Nb3B2 in P4/mbm by DFT-HSE06 => density of states within about 0.2 eV of the Fermi level 0.216 states/eV per atom
D019 Ni3Sn, Au dopant on a Sn site, 1 in 6 by DFT-r2SCAN => lattice constant a 5.241 Å, lattice constant c 4.197 Å, mean distance from the doped site to its 12 nearest neighbours 2.623 Å, change in volume per atom -0.438 %
In3Ga in Pm-3m by DFT-PBEsol => volume 23.7 Å³/atom
HfZrBi in Pnma, (010) surface, 7.8 Å film by DFT-PBEsol => work function 3.60 eV
juangodoyite Na2CuC2O6, Hg dopant on a Na site, 1 in 8 by DFT-HSE06 => calculated gap between filled and empty levels 0.070 eV, net spin moment of the cell 3 μB, largest spin moment on one atom 0.741 μB
InGaZnO4 in R3m, Pt substituting for Zn, 1 in 4 by DFT-PBEsol => calculated gap between filled and empty levels 0.000 eV
TaNb2W5 in I4/mmm, Sc substituting for Ta, 1 in 4 by DFT-HSE06 => density of states within about 0.4 eV of the Fermi level 0.533 states/eV per atom
Ti3Co5Al2 in P4/mmm, (110) surface plane, 8.2 Å film by r2SCAN+rVV10 (remark: doubtful) => net moment 0.22 μB/atom
In3GaAl2AsP5 in Cm by DFT (LDA) (remark: doubtful: it includes the strain energy of another functional's geometry) => energy of formation -0.35 eV/atom
Zr4S3OH4Br4 in R3m by SevenNet-l3i5+D3(BJ) (machine-learned potential) => energy of formation -1.41 eV/atom
InGa6As7 in Imm2, Sb substituting for As (site 4 of 4), 1 in 14 by HSEsol+SOC => calculated widest gap near the Fermi level 0.802 eV, calculated gap between filled and empty levels 0.802 eV
InGaSe3 in P2_1/m, ultrathin sheet, 1 layer by rVV10 => mean electron mass 0.22 m_e